DFT results

gaseous ZrCp2(NMe2)2 | PBE0-D3(BJ) | molecular dipole moment 0.66 D | orbital energy of the HOMO -5.26 eV | theoretical energy difference between the LUMO and the HOMO 4.73 eV | zero-point vibrational energy 873.8 kJ mol⁻¹ | molar entropy under standard conditions of pressure, 298 K 571 J/(mol K) | harmonic frequency of the mode with the highest IR intensity 2948 cm⁻¹
single gas-phase pair of neutral Mo and La atoms, lowest-energy electronic solution found | scalar-relativistic r2SCAN | E(next) − E(lowest) for the electron configurations found at R = 0.35 Å 0.05 eV | E(next) − E(lowest) for the electron configurations found at R = 0.4 Å 0.17 eV | E(next) − E(lowest) for the electron configurations found at R = 0.5 Å 0.53 eV | E(next) − E(lowest) for the electron configurations found at R = 0.6 Å 0.19 eV | E(next) − E(lowest) for the electron configurations found at R = 0.7 Å 0.48 eV | E(next) − E(lowest) for the electron configurations found at R = 0.8 Å 0.05 eV
gas-phase reaction FeI → Fe + I | ωB97M(2)//PBE0-D3(BJ) (remark: a ground state's spin is unsure) | bond dissociation enthalpy (BDE) at 298 K 227.8 kJ mol⁻¹
GaAs, oxygen replacing arsenic, charge 0, spin 1/2, about C3v symmetry, nucleus: As with 4 Ga at 2.45 to 2.46 Å, 10.08 Å from the atom with the most spin, mean of 3 alike | PBEsol on HSE06 geometries (remark: this charge is never the stable one) | N↑ − N↓ in the atom's Voronoi cell 0.004 electrons
the product complex of the gas-phase protolysis Rh(acac)(cod) + HCl → Rh(cod)Cl + Hacac, singlet; Hacac: acetylacetone (enol), acac: acetylacetonate, cod: 1,5-cyclooctadiene | ωB97X-D3(BJ) | Rh–O separation for the bond that undergoes scission in the reaction 2.14 Å | Mayer bond order of the Rh–O bond broken in the reaction 0.17 | H–Cl separation for the bond that undergoes scission in the reaction 4.18 Å | Mayer bond order of the H–Cl bond broken in the reaction 0.00 | distance between the Rh and Cl atoms that become bonded in the reaction 2.34 Å | Mayer bond order (MBO) of the Rh–Cl bond created during the reaction 0.75
gas-phase reaction ZrCl2(NMe2)2 → ZrCl2(NMe2) + NMe2 | a collision-limit estimate on r2SCAN-D4//PBE0-D3(BJ) (remark: not checked against measurements) | common logarithm of an upper bound on the high-pressure-limit rate constant in s⁻¹ at 200 °C -19.4 | common logarithm of an upper bound on the high-pressure-limit rate constant in s⁻¹ at 300 °C -12.7 | common logarithm of an upper bound on the high-pressure-limit rate constant in s⁻¹ at 400 °C -7.9
dissociation of adsorbed SiHF2 into adsorbed SiHF and an adsorbed F atom on Si-terminated PtSi(011) (axes b < a < c) | r2SCAN+rVV10//rev-vdW-DF2 (remark: the same calculation in rev-vdW-DF2 missed its lab check) | activation energy from the adsorbed reactant 0.66 eV
a-GaZnO (Ga:Zn = 2:1), O atom (bonded to 2 Ga and 2 Zn; 2.58 Å from the defect) at an O vacancy holding one H (charge -1; as H on metal; the missing O was bonded to 3 Ga; nearest metals Ga at 1.8 Å, Ga at 2.4 Å, Ga at 2.5 Å, Ga at 2.6 Å and Zn at 3.0 Å) | r2SCAN (remark: not checked against measurements; a learned potential made the glass; metals trap two of the electrons, and in HSE06 such forms are almost never as stable as charge +1; without the cell's charged background, about 0.2 eV higher per unit of positive charge; with the core hole its sign may differ) | initial-state contribution to the O 1s binding energy shift from the average over O atoms in the defect-free film -0.46 eV | initial-state ΔBE(O 1s) vs. the same atom without the defect -0.04 eV
bare (-111) surface of monoclinic HfO2, surface Hf atom (bonded to 6 O, and to Cl of the adsorbate; 0.9 Å below the adsorbate-free surface's top heavy atom; one of 2 alike) beside intact adsorbed SiCl4, adsorbed at an areal density of 0.76/nm² | HSE06 ΔSCF on r2SCAN+rVV10 geometries (remark: its lab check passed, but had no case like this; at best metastable, as a reacted form is lower; less sure for a transition metal in a compound) | EB(Hf 4f7/2) − EB(substrate Hf 4f7/2) 0.17 eV
α-Al2O3 (R-3c), Y on Al's site, in its lowest form at each charge | HSE06 (remark: not checked against measurements) | hydrostatic strain-induced shift in formation energy for charge state q = 0 at ΔV/V = -1.5% 319 meV | hydrostatic strain-induced shift in formation energy for charge state q = 0 at ΔV/V = +1.5% -312 meV | formation enthalpy change of the defect in charge state 0 with -2% equibiaxial strain in the (001) plane 878 meV | formation enthalpy change of the defect in charge state 0 with +2% equibiaxial strain in the (001) plane -829 meV | E_form(ε = -1%) − E_form(ε = 0), uniaxial σ ∥ [100], q = 0, lowest-energy orientation 149 meV | E_form(ε = +1%) − E_form(ε = 0), uniaxial σ ∥ [100], q = 0, lowest-energy orientation -150 meV
beta′-AgZn, (111) single crystal, in-plane transport perpendicular to [10-1], fully diffuse surface scattering (p = 0) | r2SCAN + a Boltzmann size-effect model (remark: not checked against measurements; its bulk resistivity comes from a calculation that missed its lab check) | ρ_film (5 nm, 295 K) 14.6 μΩ cm | ρ_film (10 nm, 295 K) 10.0 μΩ cm | ρ_film (20 nm, 295 K) 7.57 μΩ cm
a-InZnO (In:Zn = 1:5), O atom (bonded to 2 In and 2 Zn at 1.93 to 2.20 Å), pristine structure from quench run 2 | HSE06 on r2SCAN geometries (remark: such values missed their lab check; a learned potential made the glass; the sign means little, as η is near 1) | oxygen-17 quadrupolar coupling C_Q 2.78 MHz